r²SCAN+rVV10 predicts that a Pca2_1 Hf0.5Zr0.5O2 (101) slab in vacuum (8 cation layers) (polarized along c, alternating planes of hafnium and zirconium, F⁻ attached to the positive face and fluorine substituted for oxygen on the negative face, 2 of each per 37 Å²) (remark: not checked against measurements; it may have no barrier to the lower form; only metastable) has a mean bond length of F bound to 1 cation (at the polarization's negative face) of 1.91 Å, a mean Bader charge of F bound to 1 cation (at the polarization's negative face) of -0.71 e, an average bond length of 3-fold coordinated O at the negative polar surface of 2.12 Å and a mean net atomic charge from Bader analysis for oxygen bonded to 3 cations on the face at the negative end of the polarisation of -1.31 e.
PBE0-D3(BJ) gives the gas-phase reaction MoEt6 + H2O → MoEt5(OH) + C2H6 (remark: not checked against measurements; the barrier from the reactants' complex may be much higher) an enthalpy of activation at 298 K (one step, relative to separated reactants) of 64.9 kJ mol⁻¹ and a ΔS^‡ of the elementary step at 298 K and 1 bar, vs. separated reactants of -159 J/(mol K).
harmonic transition-state theory on r²SCAN+rVV10//rev-vdW-DF2 predicts that the surface reaction SiFN(CH3)2(ads) → SiN(CH3)2(ads) + F(ads) on C49-TiSi2(021) with Si termination (lattice parameters a < c < b) (remark: the same calculation in rev-vdW-DF2 missed its lab check on barriers) has a log10(kf/s⁻¹) at 200 °C of 3.9, a log10(kf/s⁻¹) at 300 °C of 5.7, a log10(kf/s⁻¹) at 400 °C of 7.0 and a base-10 logarithm of the per-site reverse rate constant in s⁻¹ at 300 °C and unit coverages of 3.0.
ωB97M-V without VV10//ωB97X-D3(BJ) predicts that gaseous Pd(O2CH)2 (name: bis(formato)palladium) has a dipole moment of 0.00 D.
LDA predicts that a 3-layer stack of WSe2 in AbA BcB CaC stacking (sites lettered from the bottom, anions in capitals) (remark: not checked against measurements) has a ΔV (electrostatic potential averaged over atomic sites, layer 2 − layer 1, counted from the bottom) of -51.9 mV and a ΔV (electrostatic potential averaged over atomic sites, layer 3 − layer 2, counted from the bottom) of -77.9 mV.
r²SCAN (VASP) gives Ti_Si at the (0001) double Shockley stacking fault (2SSF) of type (6,2) in hexagonal SiC (P63mc) (4H, Zhdanov notation read toward the Si face, charge state 0, relative to the same defect on the bulk cubic site) (remark: not checked against measurements) a relative defect energy ΔE at a cubic (k) site 0.9 Å from the fault mid-plane towards the anion-polar face of 0.089 eV, a site energy ΔE in a cubic stacking environment, 1.6 Å from the centre of the planar defect towards the cation-terminated face of 0.088 eV, a relative defect energy ΔE at a cubic (k) site 3.5 Å from the fault mid-plane towards the anion-polar face of 0.099 eV, a site energy ΔE in a cubic stacking environment, 4.1 Å from the centre of the planar defect towards the cation-terminated face of 0.085 eV and an E_site (hexagonal stacking, 13.5 Å from the fault midplane toward the anion face) of 0.110 eV.
r²SCAN predicts that an O–O defect pair (O_i–O_i) in cubic Y2O3 (q = -2) (remark: such values missed their lab check) has an initial-state chemical shift of the oxygen 1s binding energy for one atom 1.7 Å from the centre of the defect, referenced to the perfect lattice of 1.72 eV, an initial-state chemical shift of the oxygen 1s binding energy for one atom 1.9 Å from the centre of the defect, referenced to the perfect lattice of -0.83 eV, an initial-state chemical shift of the oxygen 1s binding energy for one atom 2.5 Å from the centre of the defect, referenced to the perfect lattice of -0.74 eV, an O 1s binding energy shift from the defect-free crystal in the initial-state approximation, for one atom 2.8 Å from the defect centre (lower value of 2 site types at this distance) of -1.42 eV, an initial-state O 1s core-level binding energy shift relative to the pristine crystal for an atom 2.8 Å from the defect center (higher value of 2 inequivalent site types at that distance) of 1.91 eV and an initial-state chemical shift of the oxygen 1s binding energy for one atom 3.0 Å from the centre of the defect, referenced to the perfect lattice of -0.78 eV.
HSE06 on r²SCAN geometries gives a Ga atom (bonded to 4 O; 3.37 Å from the defect) at an O vacancy (charge +2; the missing O was bonded to 1 In, 1 Ga and 1 Zn; nearest metals In at 2.3 Å, Zn at 2.4 Å, Ga at 2.8 Å, In at 3.1 Å and Ga at 3.4 Å) in low-density amorphous InGaZnO4 (5.24 g/cm³) (remark: such values missed their lab check; a learned potential made the glass) a ⁷¹Ga quadrupolar coupling constant C_Q of 18.4 MHz.
r²SCAN with HSE06 band edges gives interstitial K in bixbyite In2O3 (Ia-3) (with the pure elements as reservoirs) (remark: a lower state may be missing; not checked against measurements) a defect formation enthalpy with the Fermi energy at midgap of 1.34 eV and a q minimizing the formation energy E_f(q) at EF = Eg/2 above the VBM of 1 e.
PBEsol on r²SCAN geometries gives a substitutional Cu impurity at the Ta site in hexagonal TaSi2 (P6222) (remark: not checked against measurements) a Cu impurity formation energy, referenced to bulk Cu and bulk Ta of 3.11 eV.
rev-vdW-DF2 predicts that the reaction NiCl2* + SiH3* → NiCl* + SiH3Cl* on Si-terminated NiSi2(111) (remark: this method puts whole depositions too far uphill) has a ΔE of reaction with adsorbates at infinite separation of 0.00 eV.
r²SCAN gives a F–H defect pair (F_i–H_i) in monoclinic ZrO2 (charge 0, C1 symmetry, atom: the defect's H, with 1 O and 1 Zr as neighbours) (remark: the structure may be metastable in r2SCAN) an Einstein wavenumber ν̃_E in the stiffest direction with the remaining atoms held fixed of 3502 cm⁻¹, a second-highest vibrational wavenumber from the single-atom partial Hessian (all other atoms frozen) of 854 cm⁻¹ and a single-atom vibrational frequency in the softest direction with all other atoms frozen of 748 cm⁻¹.
r²SCAN predicts that wurtzite-type GaN with lithium substituted on 8.33% and phosphorus on 8.33% of the cation sites (fully relaxed, single Ga40Li4P4N48 SQS, single domain) (remark: the same calculation in r2SCAN+rVV10 missed its lab check) has a piezoelectric strain constant d31 of -1.3 pm/V and a piezoelectric strain constant d15 of -2.7 pm/V.
LC-ωPBE-D3(BJ)/SMD//B3LYP-D4 with no outer waters gives the aqueous conversion of [Co(C2H7NO)2(H2O)2]²⁺ (octahedral, quartet, ligand bound by 2 alcohol OH and 2 amine N, protonated at coordinated alcohol O ×2) to [Co(C2H7NO)2(H2O)3]²⁺ (octahedral, quartet, ligand bound by 1 alcohol OH and 2 amine N, protonated at alcohol O and coordinated alcohol O) (balanced by liquid water; ligand, in any protonation state: ethanolamine) (remark: not checked against measurements) a standard Gibbs energy change at 25 °C of 25.4 kJ mol⁻¹.
RPBE//rev-vdW-DF2 gives the reaction CH3C(O)O* → CH3CO* + O* on Ir(111) a forward barrier Ea,fwd, referenced to the adsorbed reactant of 1.67 eV.
HISS gives an O vacancy near the interface of amorphous SiO2 on amorphous InGaZnO4 (model 2) (1.3 Å into the amorphous InGaZnO4 from interface 2, at a site bonded to 2 In + 1 Zn) (remark: one site in one model; the glass itself may hold the carrier; a lower structure may be missing; the same calculation in HSE06 missed its lab check) a thermodynamic charge-state transition energy (+2/0) measured from the valence band top of amorphous InGaZnO4 of 3.33 eV.